- potassium tin oxide K₂Sn₂O₃ [R3̄m], (0001) face: band alignment (HSE06, as a correction to r²SCAN+rVV10) (remark: the crystal distorts in a learned potential) HER driving force of conduction-band electrons at pH 7 from HSE06 2.89 eV, band-edge overpotential for oxygen evolution χ(O₂) at pH 7 (HSE06) -2.58 eV, limiting overpotential available for splitting neutral water on the most stable crystal face at the HSE06 level -2.58 eV
- elpasolite Cs₂NaScF₆(1 1 1) surface: band alignment (HSE06, as a correction to r²SCAN+rVV10) (remark: about 1.7 eV less on a face of like energy) HER driving force of conduction-band electrons at pH 7 from HSE06 5.47 eV
- potassium phosphide K₂P₃ [Fmmm], (1 1 1) face: band alignment (HSE06, as a correction to r²SCAN+rVV10) HER driving force of conduction-band electrons at pH 7 from HSE06 2.39 eV, band-edge overpotential for oxygen evolution χ(O₂) at pH 7 (HSE06) -2.35 eV, limiting overpotential available for splitting neutral water on the most stable crystal face at the HSE06 level -2.35 eV
- bismuth scandium oxide BiScO₄ [Cmmm], (0 1 0) face, against: water: band alignment (HSE06, as a correction to r²SCAN+rVV10) HER driving force of conduction-band electrons at pH 7 from HSE06 -2.79 eV, band-edge overpotential for oxygen evolution χ(O₂) at pH 7 (HSE06) 3.35 eV, HSE06 minimum band-edge margin for overall water splitting at neutral pH -2.79 eV
- SiAs4Se8 [F-43m], (100) surface: band alignment (HSE06, as a correction to r²SCAN+rVV10) HER driving force of conduction-band electrons at pH 7 from HSE06 -0.21 eV, band-edge overpotential for oxygen evolution χ(O₂) at pH 7 (HSE06) 0.01 eV, limiting overpotential available for splitting neutral water on the most stable crystal face at the HSE06 level -0.21 eV
- copper indium ditelluride (CuInTe₂) [I4̄2d], (1 1 0) face, atoms: as cut, against: water: band alignment (HSE06, as a correction to r²SCAN+rVV10) HER driving force of conduction-band electrons at pH 7 from HSE06 0.14 eV, band-edge overpotential for oxygen evolution χ(O₂) at pH 7 (HSE06) -0.35 eV, HSE06 minimum band-edge margin for overall water splitting at neutral pH -0.35 eV
- copper mercury aluminum selenide CuHg₂AlSe₄ [I4̄], (1 0 2) face: band alignment (HSE06, as a correction to r²SCAN+rVV10) HER driving force of conduction-band electrons at pH 7 from HSE06 -0.88 eV, band-edge overpotential for oxygen evolution χ(O₂) at pH 7 (HSE06) 0.53 eV, limiting overpotential available for splitting neutral water on the most stable crystal face at the HSE06 level -0.88 eV
- Cd₃PCl₃(0001) surface [P3̄m1]: band alignment (HSE06, as a correction to r²SCAN+rVV10) HER driving force of conduction-band electrons at pH 7 from HSE06 -0.34 eV, band-edge overpotential for oxygen evolution χ(O₂) at pH 7 (HSE06) 2.02 eV, limiting overpotential available for splitting neutral water on the most stable crystal face at the HSE06 level -0.34 eV
- strontium tin oxide SrSnO₂ [Pmmn], (1 0 0) face, against: water: band alignment (HSE06, as a correction to r²SCAN+rVV10) HER driving force of conduction-band electrons at pH 7 from HSE06 1.03 eV, band-edge overpotential for oxygen evolution χ(O₂) at pH 7 (HSE06) -0.49 eV, HSE06 minimum band-edge margin for overall water splitting at neutral pH -0.49 eV
- KDyTe2 [R-3m], (10-14) surface: band alignment (HSE06, as a correction to r²SCAN+rVV10) HER driving force of conduction-band electrons at pH 7 from HSE06 0.99 eV, band-edge overpotential for oxygen evolution χ(O₂) at pH 7 (HSE06) -0.47 eV, limiting overpotential available for splitting neutral water on the most stable crystal face at the HSE06 level -0.47 eV
- lead titanium oxide Pb₃Ti₂O₇ [I4/mmm], (0 0 1) face: band alignment (HSE06, as a correction to r²SCAN+rVV10) (remark: the crystal distorts in a learned potential) HER driving force of conduction-band electrons at pH 7 from HSE06 1.59 eV, band-edge overpotential for oxygen evolution χ(O₂) at pH 7 (HSE06) -0.21 eV, limiting overpotential available for splitting neutral water on the most stable crystal face at the HSE06 level -0.21 eV